Simulation summary

formula  symmetry  method  result
Hg$_3$Cd$_5$S$_7$Se  P3m1  Stillinger-Weber (force field)  C44 29.61 GPa; ν$_H$ 0.276; polycrystalline longitudinal sound velocity 4.201 km/s; shear sound speed (polycrystalline) 2.338 km/s; elastic Debye temperature θ$_D$ 264.1 K
PdCuAsO  P4/nmm  PBEsol  DOS near E$_F$ (about ±0.2 eV) 0.521 states/eV per atom